1. Au6Pd in R-3m: DFT (PBEsol) formation energy per atom 0.0 eV atom⁻¹
2. AlMnTh in Imma: r2SCAN meta-GGA formation energy per atom -0.3 eV atom⁻¹
3. Si4Se3 in Pmmn: r2SCAN meta-GGA formation energy per atom -0.3 eV atom⁻¹
4. Cd3Cs2Te4 in Ibam: r2SCAN+rVV10 formation energy per atom -0.9 eV atom⁻¹
5. Ta2MgLiN4 in I-4m2: r2SCAN meta-GGA formation energy per atom -1.3 eV atom⁻¹
6. AgKSe in P4/nmm: r2SCAN+rVV10 formation energy per atom -0.8 eV atom⁻¹
7. Co3Ge2Si in P1: r2SCAN meta-GGA formation energy per atom -0.1 eV atom⁻¹
8. MoMg3O6 in R-3: r2SCAN+rVV10 formation energy per atom -2.7 eV atom⁻¹
9. ordered CdTe0.25S0.75 in R3m: r2SCAN meta-GGA formation energy per atom -0.7 eV atom⁻¹
10. L12 LaPd3 in Pm-3m: r2SCAN meta-GGA formation energy per atom -0.8 eV atom⁻¹
11. Zr4YN5 in Immm: r2SCAN meta-GGA formation energy per atom -1.9 eV atom⁻¹
12. Ti2Ca2O5Br2 in I4/mmm: r2SCAN+rVV10 formation energy per atom -3.1 eV atom⁻¹
13. ε-VO5P in Cc: r2SCAN meta-GGA formation energy per atom -2.4 eV atom⁻¹ [experiment: VO5P (phase not stated): formation enthalpy = -1658.5 kJ/mol (298 K)]
14. CuAu4 in R-3m: r2SCAN meta-GGA formation energy per atom 0.0 eV atom⁻¹
15. MgGeB2O6 in R-3: r2SCAN meta-GGA formation energy per atom -2.5 eV atom⁻¹
16. Al32Ge16Te15S in P-4: HSEsol formation energy per atom -0.3 eV atom⁻¹